{"formula": "C₈H₃BrO₄Zn", "sg": "#14", "xc": "r2SCAN+rVV10", "hydrostatic pressure coefficient of the energy gap [meV/GPa]": -172, "computed change in band gap per unit volumetric strain [eV]": 2.47, "computed direct band gap deformation potential ∂Eg,dir/∂ln V [eV]": 2.15, "hydrostatic bulk modulus [GPa]": 14.4}